DFT results

- bare monoclinic-phase HfO2 (001) substrate, surface Hf atom (bonded to 6 O, and to Cl of the adsorbate; 1.1 Å below the adsorbate-free surface's top heavy atom) beside intact adsorbed TiCl4, θ = 0.95 nm⁻²: PBEsol ΔSCF on r²SCAN+rVV10 geometries (remark: its lab check passed, but had no case like this; the surface is metastable, as it has a lower form; at best metastable, as a reacted form is lower; less sure for a transition metal in a compound) Hf 4f7/2 core-level shift with respect to the substrate line 0.40 eV
- α-cristobalite SiO2(101) with 4.9 Q³ silanols/nm², Hf atom (in a molecule with no bond to the surface; bonded to 12 C) of intact adsorbed HfCp2Me2, θ = 0.61 nm⁻²: HSE06 ΔSCF on r²SCAN+rVV10 geometries (remark: not checked against measurements; less sure for a transition metal in a compound) core-level Hf 4f7/2 binding-energy shift (relative to Hf bonded to 12 C in gaseous HfCp2Me2) -0.23 eV
- OH/H-terminated Si0.5Ge0.5(100) (OH on Si and H on Ge of each dimer, alternating sides along the row), Hf atom (in C8H25HfN4; bonded to 4 N, and to O of the surface) of reacted Hf(NMe2)4 (turned into C8H25HfN4 (with H from the slab, on O)), θ = 0.82 nm⁻²: PBEsol ΔSCF on r²SCAN+rVV10 geometries (remark: not checked against measurements; one random arrangement of the alloy; other products may be lower; less sure for a transition metal in a compound) ΔBE(Hf 4f7/2) vs. Hf bound to 4 N in Hf(NMe2)4(g) -0.46 eV
- clean 4H-SiC (11-20), Hf atom (bonded to 4 N, and to C of the surface) of intact adsorbed Hf(NMe2)4, θ = 0.93 nm⁻²: PBEsol ΔSCF on r²SCAN+rVV10 geometries (remark: not checked against measurements; partly dissociated, with a bond stretched by over 18%; less sure, as electrons probably drifted into a level that the hole pulls down; less sure for a transition metal in a compound) ΔBE(Hf 4f7/2) vs. Hf bound to 4 N in Hf(NMe2)4(g) 2.03 eV
- hydroxylated bixbyite In2O3(111), with 3.4 bridging OH per nm², Hf atom (in Cl3Hf; bonded to 3 Cl, and to 3 O of the surface) of reacted HfCl4 (split into Cl3Hf (on In and O) and Cl (on In)), coverage 0.56 per nm²: HSE06 ΔSCF on r²SCAN+rVV10 geometries (remark: not checked against measurements; other products may be lower; less sure for a transition metal in a compound) Hf 4f7/2 core-level shift with respect to Hf bound to 4 Cl atoms in gaseous HfCl4 -3.18 eV
- Ge(100)(2×1) with 0.5 ML OH and 0.5 ML H paired on each dimer, with OH confined to one side of the row, Hf atom (in C11H24HfN3; bonded to 3 N and 5 C, and to O of the surface) of reacted HfCp(NMe2)3 (turned into C11H24HfN3 (with H from the slab, on O)), θ = 0.78 nm⁻²: PBEsol ΔSCF on r²SCAN+rVV10 geometries (remark: not checked against measurements; other products may be lower; less sure for a transition metal in a compound) binding-energy shift of the Hf 4f7/2 photoemission line relative to the Hf site bonded to 3 N and 5 C in the gas-phase HfCp(NMe2)3 precursor -0.32 eV
- bare InP(110), Hf atom (bonded to 4 N, and to P of the surface) of intact adsorbed Hf(NMe2)4, coverage 0.68 per nm²: PBEsol ΔSCF on r²SCAN+rVV10 geometries (remark: not checked against measurements; less sure for a transition metal in a compound) ΔBE(Hf 4f7/2) vs. Hf bound to 4 N in Hf(NMe2)4(g) 0.53 eV
- clean C54 TiSi2(001) surface, Hf atom (bonded to H, 3 N and C, and to 2 Si of the surface) of intact adsorbed HfCp(NMe2)3, θ = 0.64 nm⁻²: r²SCAN ΔSCF on r²SCAN+rVV10 geometries (remark: not checked against measurements; the thin slab distorts; the surface is metastable, as it has a lower form; partly dissociated, with a bond stretched by over 18%; at best metastable, as a reacted form is lower; less sure for a transition metal in a compound) core-level Hf 4f7/2 binding-energy shift (relative to Hf bonded to 3 N and 5 C in gaseous HfCp(NMe2)3, after adding the adsorbate-free surface's work function) -1.42 eV, initial-state part of the Hf 4f7/2 shift (relative to Hf bonded to 3 N and 5 C in gaseous HfCp(NMe2)3, after adding the adsorbate-free surface's work function) 1.13 eV, final-state (screening) part of the Hf 4f7/2 shift (relative to Hf bonded to 3 N and 5 C in gaseous HfCp(NMe2)3, after adding the adsorbate-free surface's work function) -2.55 eV